## ordered PbTe₀.₅S₀.₅ [No. 69]
r2SCAN results
DOS near E_F (about ±0.2 eV): 0.161 states/eV per atom

## Ti₄CN₃ [No. 65], +2% (001) biaxial strain, out-of-plane dimension fixed
LDA (VWN) results
DOS near E_F (about ±0.2 eV): 0.382 states/eV per atom

## TiS₂ (titanium disulfide) [No. 164], -3% isotropic strain within the (0001) plane
PBE+D3(BJ) results
DOS near E_F (about ±0.2 eV): 0.227 states/eV per atom
Fermi-surface average of v_F: 4.183 10⁵ m/s
strain-induced change in total energy: 19.80 meV/atom
average of the two in-plane principal stresses (tension taken as positive): -5.600 GPa

## ordered Hf₀.₄Zr₀.₆C [No. 166], +1% isotropic strain within the (10-10) plane
PBE results
DOS near E_F (about ±0.2 eV): 0.150 states/eV per atom
strain-induced change in total energy: 3.944 meV/atom
average of the two in-plane principal stresses (tension taken as positive): 4.926 GPa